SrMg2Rh2 [I4/mmm], neutral missing Rh atom, 25-atom cell, from the pure elements / r2SCAN / ΔE_f 0.71 eV
Pt7PdGe3Si5 [Pm], neutral missing Si atom (site 4 of 5), 32-atom cell, from the pure elements / MS-PBEl (remark: doubtful: it includes the strain energy of another functional's geometry) / ΔE_f 1.26 eV
KCdBiCl6 [P312], neutral F interstitial, 27-atom cell, from the pure elements / mBEEF (remark: doubtful: it includes the strain energy of another functional's geometry) / ΔE_f -0.74 eV
Bi3SbS2Te4 [P1], neutral missing Te atom (next to 1 Bi and 2 Sb), 30-atom cell, from the pure elements / HSE06+D3(BJ) (remark: doubtful: it includes the strain energy of another functional's geometry) / ΔE_f 1.82 eV